Calculated properties

Task: estimate the r²SCAN result for Zn6Pd3Sr2 [P-62m].
Answer: Pd 4d PDOS per atom integrated over occupied states 9.7, Pd 4d-band center vs. EF (occupied states) -3.08 eV, Zn 3d PDOS per atom integrated over occupied states 10 and Zn 3d-band center vs. EF (occupied states) -7.42 eV